DFT results

1. CaPb2UO6 (space group P21/c, monoclinic): r²SCAN C11 124 GPa, C12 40.3 GPa, C13 34.7 GPa, C22 93.6 GPa, C23 30.5 GPa, C33 77.4 GPa
2. Ca2CoSbO6 (space group P21/m, monoclinic): r2SCAN+U C11 252 GPa, C12 105 GPa, C13 111 GPa, C22 310 GPa, C23 108 GPa, C33 265 GPa